DFT results

optB88-vdW//r2SCAN+rVV10 gives the reaction O-H* + MoO2Cl2 → O-MoO2Cl* + HCl at a full inhibitor layer of butyltrihydroxysilane (bound by Si(nBu)(OH)3 + OH* → SiC4H11O3* + H2O; 3.6 per nm²), less one molecule per cell, on amorphous Al2O3 with 7.2 OH per 100 Å² of surface (cell footprint 1.11 nm²) (remark: not checked against measurements; one patch of a glass that a learned potential made; the separated products may be too high; the slab has a lower form) an overall reaction energy, separated reactants to separated products of -0.44 eV.

HSE06 gives scandium at the carbon position in 4H-silicon carbide (4H, C(h) site, q = +1, Sc off-site in an interstitial-vacancy-like geometry) (remark: from a small supercell, whose images affect the defect strongly) a distance r(Sc–C) to the 2 nearest C atoms adjacent to Sc or to its site before relaxation of 2.18 Å, a k_stretch(Sc–C) for the 2 nearest C neighbouring Sc or its starting site of 8.1 eV/Å², a shortest Sc–Si distance among the neighbors of Sc and of its initial site of 2.24 Å, a longitudinal spring constant between scandium and its nearest silicon atom among the neighbors of its relaxed and initial positions of 17.1 eV/Å², a length of each of the 2nd through 3rd shortest Sc–Si contacts, counting neighbors of Sc and of its unrelaxed position of 2.35 Å and a longitudinal force constant between Sc and each of the 2nd to 3rd nearest Si atoms neighboring it or its starting site of 13.3 eV/Å².

HSE06 predicts that sulfur at the oxygen position in monoclinic hafnia in P21/c, No. 14 (at the O site with 3 Hf neighbors (average distance 2.08 Å), spin moment 0 μB in the +6 charge state and 1 μB in the +5 charge state, with the +6 charge state in a metastable structure) (remark: it has rearranged away from the named sites; the same atoms are lower as another defect; one charge is never the lowest (negative U); an unsure charge correction; one vibration describes it poorly; such values missed their lab check) has a Huang–Rhys factor on the q = +6 potential energy surface, starting from the q = +5 structure of 56, an effective phonon frequency ħΩ for charge state +6 in the +6/+5 configuration coordinate diagram of 36 meV, a Huang–Rhys factor on the q = +5 potential energy surface, starting from the q = +6 structure of 70 and an effective phonon frequency ħΩ for charge state +5 in the +6/+5 configuration coordinate diagram of 36 meV.

transition-state theory on r2SCAN+rVV10 predicts that HfI4 adsorbed on a full inhibitor layer of 3-hexyne (bound by hexyne → C6H9* + ½ H2; 3.2 per nm²), less one molecule per cell, on bare Ru(0001) (1.57 nm² cell, gas at 10 Pa) (remark: not checked against measurements; it binds more strongly between the inhibitors; with estimated vibrations) has a lg θeq for molecular adsorption at 250 °C, with no reactions considered of -9.6.

ωB97M-V//ωB97X-D3(BJ) predicts that cleavage of the MoCl3Br–Cl bond in gas-phase MoCl4Br (remark: not checked against measurements) has a 0 K bond dissociation energy of 1.69 eV.

r2SCAN predicts that a Ga atom (neighbours O at 1.82, 1.83, 1.88 and 2.10 Å; H at 1.74 Å; nearest metal Ga at 2.98 Å; 1.74 Å from the defect) at an O vacancy holding two H (charge +1; as two H on metals; the missing O was bonded to 1 In, 1 Ga and 2 Zn; nearest metals In at 1.8 Å, Zn at 2.2 Å, Zn at 2.2 Å, Ga at 2.3 Å and Zn at 3.5 Å) in amorphous InGaZnO_x (In/Ga/Zn molar ratio 2/1/1) (remark: a learned potential made the glass; the structure isn't a minimum in HSE06; this method's Ga and In couplings were 30 to 70% too small in two measured radicals; the isotropic part lacks core polarization; this form is never the stable one in HSE06) has a ⁶⁹Ga isotropic hyperfine coupling constant of -60.7 MHz, a principal ⁶⁹Ga hyperfine coupling constant of smallest magnitude of -36.4 MHz, a ⁶⁹Ga HFC tensor principal value of intermediate magnitude of -71.7 MHz and a gallium-69 principal hyperfine parameter A of largest magnitude of -73.9 MHz.

r2SCAN gives a nickel substitutional in germanium (spin state with total moment 2 μB for defect charge 0 and 1 μB for defect charge -1) (remark: the spin is unsure; such values missed their lab check) an effective phonon frequency ħΩ for charge state 0 in the 0/-1 configuration coordinate diagram of 9 meV, an energy released on relaxing charge state -1 from the equilibrium geometry of charge state 0 to its own of 0.02 eV, a Huang–Rhys factor on the q = -1 potential energy surface, starting from the q = 0 structure of 1.8, an effective phonon frequency ħΩ for charge state -1 in the 0/-1 configuration coordinate diagram of 10 meV and an emission FWHM at 0 K for electron capture in charge state 0 of 0.03 eV.

transition-state theory on optB88-vdW//r2SCAN+rVV10 predicts that the reaction [C5H13O2Si]* + Mo(CO)6 → [C5H13O2Si]Mo(CO)5* + CO at a full inhibitor layer of trimethoxy(propyl)silane (bound by Si(nPr)(OMe)3 + H* → SiC5H13O2* + CH4O; 2.8 per nm²) on amorphous SiO2 with 4.1 OH per 100 Å² of surface (10 Pa gas pressure, 1.45 nm² cell) (remark: not checked against measurements; one patch of a glass that a learned potential made; the slab has a lower form; with estimated vibrations) has a log10 of the site-normalized net reaction rate in s⁻¹ at 150 °C, with competing channels neglected of -12.5, a log10 of the site-normalized net reaction rate in s⁻¹ at 250 °C, with competing channels neglected of -10.2 and a log10 of the site-normalized net reaction rate in s⁻¹ at 350 °C, with competing channels neglected of -8.6.

HSE06 (relaxed in HSE06) predicts that an O2_i molecule in a-In-Ga-Zn-O at an In:Ga:Zn atomic ratio of 2:3:1 (vs. gas-phase O2, Fermi level set to the CB edge, site by a void, relaxed structure for q = 0: triplet O2, zero metal coordination on each O) (remark: a learned potential made the glass; not checked against measurements, and a related check on crystals missed; without dispersion; one site in one model) has an E_f (q = 0) of 1.20 eV and an E_f (q = -1) of 0.34 eV.

scalar-relativistic r2SCAN predicts that a neutral Y atom interacting with a neutral Hg atom in vacuum (lowest electronic state found, unrestricted calculation) has a net number of unpaired spins at a separation of 2.4 Å of 3.

rev-vdW-DF2//r2SCAN+rVV10 gives W(NtBu)2(NMe2)2 adsorbed on amorphous InGaZnO4 with 6.9 OH per nm² (coverage 0.43 per nm², intact) (remark: not checked against measurements; partly dissociated, with a bond stretched by over 18%; one small patch, and a learned potential made the glass; the surface is metastable, as it has a lower form; a bond of the surface opens) an E_slab+ads − E_slab − E_ads,free of -1.82 eV.

transition-state theory on rev-vdW-DF2//r2SCAN+rVV10 predicts that the reaction Si2H5* → SiH2* + SiH3* (decomposition of an adsorbed fragment; the group's SiH3 moves to a surface Ge atom that is three or more bonds from its site, and its Si atom bonds to a surface Ge atom that is two bonds from its site) at the two atoms of one dimer (Ge-Si2H5 and Ge-H) on otherwise clean Si(001)-(2×1) with all first-layer atoms being Ge (cell cross-section 2.36 nm² parallel to the surface) (remark: r2SCAN+rVV10 missed its lab check on barriers; a lower path may exist; a state with two lone dangling bonds may have a lower, spin-polarized form) has a log10(k/s⁻¹) at 400 °C of -3.0, a log10(k/s⁻¹) at 600 °C of 0.6, a log10(k/s⁻¹) at 800 °C of 2.8 and a log10(k/s⁻¹) at 1000 °C of 4.4.